Cu2ZnSnS4 (Pmn21), Ge substituting for Sn, 1 in 4 by HISS → calculated widest DOS gap near the Fermi level EF 2.107 eV, calculated occupied-unoccupied gap 2.107 eV
Pt4PdCu4 (I4/mmm) by EAM (force field) → V/N 13.1 Å³/atom